Computed values

When Al4Cu2Fe [R-3m] (R-3m ordered phase, 50% dissimilar pairs) is calculated with rMS-RPBEl (remark: doubtful: it includes the strain energy of another functional's geometry), the E_rel (reference: R-3m ordering, 100% unlike pairs) is 71.75 meV atom⁻¹.